[r²SCAN] KAuCl2 (C2/m), (100) surface, 12.2 Å film: computed band gap = 4.00 eV
[r2SCAN+SOC] Ta3Pd(010) surface (Cmmm), film thickness 11.0 Å: work function = 4.55 eV
[MS0] MgCoF5 (C2/c), neutral missing Mg atom (VMg), 28-atom cell, μi = μi(pure element) (remark: not the ground state; doubtful: it includes the strain energy of another functional's geometry): formation energy = 11.32 eV
[MACE-MPA-0 (machine-learned potential)] ThPbBr6 (P-31c): shear modulus (Hill average) = 7.18 GPa, Young's modulus (Hill average) = 18.17 GPa, elastic constant C11 = 19.62 GPa, elastic constant C12 = 6.28 GPa, elastic constant C13 = 10.20 GPa, elastic constant C33 = 25.78 GPa
[r²SCAN] Ba8Pt3Pd2(110) surface (C2/m), film thickness 15.3 Å: density of states within about 0.2 eV of the Fermi level = 0.519 states/eV per atom
[PBEsol+DMFT] Fe2Ni7 (P-31m): largest lasting moment of a d shell in the paramagnet = 2.240 μB, largest instantaneous moment of a d shell = 2.583 μB
[PET-OMat-S (machine-learned potential)] BC8 Si, Ag at a substitutional site (AgSi), 1 of 64 replaced: substitution energy = 1.35 eV
[r²SCAN] YNi2In(10-10) surface (P6_3/mmc), film thickness 3.8 Å: surface energy = 1.67 J/m²
[PET-OMat-S (machine-learned potential)] Fe6Mn2Co (R-3): volume = 11.3 Å³ per atom
[TM] GaAl3As4 (I-42m), neutral missing Al atom (VAl) (site 2 of 2), periodic cell with 32 atoms: computed gap between filled and empty levels = 0.000 eV
[PET-OMat-S (machine-learned potential)] YPtSn (P-62m): formation energy = -1.10 eV per atom
[r2SCAN+rVV10] Li2TlBiCl6 (R-3), neutral interstitial Tl (Tl_i), periodic cell with 30 atoms: net spin moment of the cell = 1 μB, largest spin moment on one atom = 0.378 μB